According to PBEsol ΔSCF on r2SCAN+rVV10 geometries, a surface Mo atom (bonded to 10 Mo, and to Cl and Ta of the adsorbate; 0.1 Å above the adsorbate-free surface's top heavy atom; one of 2 alike) beside the adsorbed product of the step TaCl5 → TaCl4* + Cl* on clean Mo(110) surface (areal coverage of 0.89 per square nanometer) (remark: its lab check passed, but had no case like this; the product may have lower forms) has a Mo 3d5/2 core-level binding energy relative to E<sub>F</sub> (calibrated against one experimental peak) of 227.85 eV and a Mo 3d5/2 relative binding energy (substrate line set to zero) of -0.04 eV.